Calculated properties

We ran vdW-DF2 on MeCHO adsorbed on W(110), with half a layer of O in threefold hollows (2×1) (coverage 0.88 per nm², intact) and found that its shortest O_ads–W_surf bond distance is 2.11 Å.